DFT results

Crystal  Space group  Case  Method  Surface energy γ [J/m^2]
YB4  P4/mbm, tetragonal  (221) facet, another cut  r²SCAN  2.06
Mn2Co4AlSn  R-3m, rhombohedral  (12-38) facet  r²SCAN  2.21
Cs2HgSiTe4  I-42m, tetragonal  (100) facet  r2SCAN+rVV10  0.28
NiO2  Fd-3m, cubic  (311) facet, no spin  r2SCAN+U  1.82